Task: estimate the rev-vdW-DF2//r²SCAN+rVV10 result for the reaction C6H9* + H2 → hexyne + H* at a full inhibitor layer of 3-hexyne (bound by hexyne → C6H9* + ½ H2; 3.2 per nm²) on clean (0001) facet of Ru (1.57 nm² of surface per supercell) (remark: r2SCAN+rVV10 missed its lab check on layers' densities and losses; a barrierless path may exist; a higher saddle may lie on the way).
Answer: ΔE‡ relative to the separated reactants -0.33 eV and largest barrier from any local minimum along the path 0.44 eV

Task: estimate the unimolecular rate theory on PBE0-D3(BJ) result for gaseous SiI3N(C(CH3)(NCH(CH3)2))(CH(CH3)2) (p = 10 Pa, p(N$_2$) = 100 Pa) (remark: the same calculation in ωB97M-V missed its lab check on main-group rates; faster routes may be missing).
Answer: log10 of an upper bound on the total one-step unimolecular decomposition rate in s⁻¹ at 100 °C -14.9, log10 of an upper bound on the total one-step unimolecular decomposition rate in s⁻¹ at 200 °C -8.9, log10 of an upper bound on the total one-step unimolecular decomposition rate in s⁻¹ at 300 °C -4.8, log10 of an upper bound on the total one-step unimolecular decomposition rate in s⁻¹ at 400 °C -1.8 and temperature for an upper-limit total one-step unimolecular decomposition rate of 0.01 s⁻¹ 395 °C

Q: What does LAK on r²SCAN geometries give for an O atom (bonded to 1 Ga and 2 Zn; to 1 In, 1 Ga and 2 Zn without the defect; 2.96 Å from the defect) at an O vacancy holding one H (charge -1; as H on metal; the missing O was bonded to 1 Ga and 2 Zn; nearest metals Ga at 1.7 Å, Zn at 1.9 Å, Zn at 2.1 Å, Ga at 3.2 Å and Ga at 3.6 Å) in InGaZnO$_4$ with an amorphous structure (remark: such values missed their lab check; a learned potential made the glass; it may ionize in a larger cell; metals trap two of the electrons, and in HSE06 such forms are almost never as stable as charge +1)?
A: The C_Q (e²qQ/h) of ¹⁷O is 3.58 MHz.

Q: What does r²SCAN+rVV10 give for monoclinic (P21/c) HfO2 with Y on 12.5% of the cation sites and compensating vacancies on 3.12% of the O sites, with the dopants clustered on neighbouring sites (stress-free, Hf28Y4O62 cell)?
A: The mean Z* of Y is 3.86 e, the mean Z* of Hf is 5.06 e and the mean Z* of O is -2.54 e.